Computed values

DFT (PBEsol) run on ordered Ga0.375Al0.625As in P3m1, No. 156, Sn_Ga (site 2 of 3), on 1 of 9 sublattice sites (remark: doubtful) finished: net spin magnetization integrated over the cell = 0.369 Bohr magnetons, maximum spin magnetic moment on a single atom = 0.058 Bohr magnetons
DFT (PBE) run on Pt2NaSe3 in P6_3mc, No. 186, Na_Pt⁰ (6-fold site), 24 atoms/cell (remark: doubtful: the moment doesn't fit the electron count, so bands are partly filled on this k-mesh) finished: computed largest energy gap near the Fermi level = 0.401 eV, computed energy gap between occupied and unoccupied states = 0.000 eV
MACE-MPA-0 (machine-learned potential) run on Al2NiRu in P4/mmm, No. 123, Ni_Al⁰, 32-atom simulation cell, with respect to the elemental phases finished: formation energy E_f = 1.8 eV
DFT (PBEsol) run on ordered Mg0.25Zn0.75O in Pm-3m, No. 221, V_Zn⁰, 32-atom simulation cell, with respect to the elemental phases finished: formation energy E_f = 3.8 eV